{"compound": "tetragonal ScHf2InN", "space_group": "P4/mmm", "method": "r2SCAN", "density of states at the Fermi energy including spin-orbit interaction [per eV per atom]": 0.64}
{"compound": "monoclinic Pa2CTe2", "space_group": "C2/m", "method": "r2SCAN", "density of states at the Fermi energy including spin-orbit interaction [per eV per atom]": 0.40}
{"compound": "Ni3Pt2", "space_group": "R-3m", "method": "r2SCAN", "density of states at the Fermi energy including spin-orbit interaction [per eV per atom]": 1.01, "E_coh (SOC) [eV atom⁻¹]": 4.84}
{"compound": "orthorhombic PdAu", "space_group": "Pmma", "method": "r2SCAN", "density of states at the Fermi energy including spin-orbit interaction [per eV per atom]": 0.58}
{"compound": "triclinic NiSn2", "space_group": "P-1", "method": "r2SCAN", "density of states at the Fermi energy including spin-orbit interaction [per eV per atom]": 0.48}
{"compound": "tetragonal ScMg4Pt15", "space_group": "P4/mmm", "method": "r2SCAN", "density of states at the Fermi energy including spin-orbit interaction [per eV per atom]": 0.89, "E_coh (SOC) [eV atom⁻¹]": 5.10}
{"compound": "orthorhombic Ba3Mg3Sn8", "space_group": "Immm", "method": "r2SCAN", "density of states at the Fermi energy including spin-orbit interaction [per eV per atom]": 0.36}
{"compound": "monoclinic Hf3ZrN", "space_group": "Cm", "method": "r2SCAN", "density of states at the Fermi energy including spin-orbit interaction [per eV per atom]": 0.31, "E_coh (SOC) [eV atom⁻¹]": 6.50}
{"compound": "monoclinic In8Ga2Sn", "space_group": "C2/m", "method": "r2SCAN", "density of states at the Fermi energy including spin-orbit interaction [per eV per atom]": 0.44}
{"compound": "monoclinic Ba6As2PTe", "space_group": "P2_1/c", "method": "r²SCAN+rVV10", "density of states at the Fermi energy including spin-orbit interaction [per eV per atom]": 0.32}
{"compound": "Ti6Pt5Zn", "space_group": "C2/m", "method": "r2SCAN", "density of states at the Fermi energy including spin-orbit interaction [per eV per atom]": 0.65, "E_coh (SOC) [eV atom⁻¹]": 5.45}
{"compound": "Ca7Pd4Sn13", "space_group": "P4/m", "method": "r2SCAN", "density of states at the Fermi energy including spin-orbit interaction [per eV per atom]": 0.38}
{"compound": "NbPt6Cu5", "space_group": "Cmmm", "method": "r2SCAN", "density of states at the Fermi energy including spin-orbit interaction [per eV per atom]": 0.35, "E_coh (SOC) [eV atom⁻¹]": 5.06}
{"compound": "Heusler ScPd2Sn", "space_group": "Fm-3m", "method": "r2SCAN", "density of states at the Fermi energy including spin-orbit interaction [per eV per atom]": 0.43}
{"compound": "tetragonal Sr2ScPd4Sb3", "space_group": "P-4m2", "method": "r2SCAN", "density of states at the Fermi energy including spin-orbit interaction [per eV per atom]": 0.61}
{"compound": "tetragonal Cu4Au5In", "space_group": "P4/mmm", "method": "r2SCAN", "density of states at the Fermi energy including spin-orbit interaction [per eV per atom]": 0.28}
{"compound": "monoclinic Sr2CuAu6Sn", "space_group": "C2/m", "method": "r2SCAN", "density of states at the Fermi energy including spin-orbit interaction [per eV per atom]": 0.35}
{"compound": "Ra", "space_group": "Im-3m", "method": "r2SCAN", "density of states at the Fermi energy including spin-orbit interaction [per eV per atom]": 1.01}
{"compound": "monoclinic Hf5TiN5", "space_group": "C2/m", "method": "r2SCAN", "density of states at the Fermi energy including spin-orbit interaction [per eV per atom]": 0.34, "E_coh (SOC) [eV atom⁻¹]": 7.06}
{"compound": "rhombohedral Rb2Pt3NpO12", "space_group": "R-3m", "method": "r2SCAN", "density of states at the Fermi energy including spin-orbit interaction [per eV per atom]": 0.18}
{"compound": "orthorhombic HfTa5", "space_group": "Cmmm", "method": "r2SCAN", "density of states at the Fermi energy including spin-orbit interaction [per eV per atom]": 1.50, "E_coh (SOC) [eV atom⁻¹]": 7.19}
{"compound": "NiRh4Pt5", "space_group": "Pmmm", "method": "r2SCAN", "density of states at the Fermi energy including spin-orbit interaction [per eV per atom]": 1.41, "E_coh (SOC) [eV atom⁻¹]": 5.17}
{"compound": "monoclinic Ni5Rh4Ir", "space_group": "C2/m", "method": "r2SCAN", "density of states at the Fermi energy including spin-orbit interaction [per eV per atom]": 1.07, "E_coh (SOC) [eV atom⁻¹]": 5.00}
{"compound": "rhombohedral Sc3Ru4Sn", "space_group": "R-3m", "method": "r2SCAN", "density of states at the Fermi energy including spin-orbit interaction [per eV per atom]": 0.64}